Computed values

[r2SCAN+rVV10] Cs6AuCd [Amm2], (011) face: surface energy γ = 0.12 J/m²
[r2SCAN+U] Mg15CoO16 [P4/mmm]: elastic shear modulus = 131 GPa, Young's modulus E = 312 GPa
[r²SCAN] Ba3Sc2O6 [I4/mmm]: bulk elastic modulus = 102 GPa
[r2SCAN+rVV10] SnAs2S2 [R-3m], (0001) surface: surface energy γ = 0.14 J/m²
[AMSET without the carriers' screening of phonons (r2SCAN's bands fitted to HSE06's, with spin-orbit coupling)] indium(II) sulfide [Pnnm], temperature: 600, bands: hse06, carriers: electrons, doping: 19: n-type Seebeck coefficient S (10¹⁹ cm⁻³, 600 K, AMSET) = -316 μV/K, n-type PF_max at 600 K calculated with AMSET = 5.9 μW/(cm K²), maximum n-type power factor along the best axis at 600 K (AMSET) = 7.5 μW/(cm K²), n-type power factor anisotropy at 600 K (AMSET, best-axis peak over worst-axis value at the same doping) = 1.9, peak n-type ZT at 600 K with an assumed lattice thermal conductivity = 0.29
[Boltzmann equation in PET-MAD, on a structure that the potential relaxed and DFT didn't] CsCuO2 [Cmcm], temperature: 300: direction-averaged lattice thermal conductivity at 300 K from the phonon BTE with a machine-learning interatomic potential = 3.26 W/(m K), κ_L along the highest-κ_L direction (BTE, MLIP, 300 K) = 8.60 W/(m K), lattice thermal conductivity along the least conductive direction at 300 K (BTE, machine-learned potential) = 0.53 W/(m K), κ_L anisotropy (max/min) at 300 K from the phonon BTE with an ML potential = 16.07, κ_L,avg (300 K, isotopically pure, BTE, MLIP) = 3.37 W/(m K), mean relative phonon linewidth at 300 K (BTE, machine-learning potential) = 6.84 %
[r²SCAN] tetragonal tungsten bronze Ba3Ta5O15: volumetric mass density = 8.13 g/cm3, E_hull (compound itself excluded from the hull) = -4 meV atom⁻¹, cohesive energy per atom = 7.11 eV per atom, density of states at the Fermi level = 0.10 per eV per atom
[r²SCAN] ordered Ba0.5Ca0.5LaOF3 [P4mm]: average sound velocity v_m = 3.11 km s⁻¹, maximum sound velocity over all directions = 5.70 km s⁻¹, min. single-crystal sound speed (all directions) = 2.45 km s⁻¹, longitudinal acoustic impedance of the polycrystalline aggregate = 27.2 MRayl, amorphous limit of the lattice thermal conductivity at 300 K from the Cahill model = 0.85 W/(m K)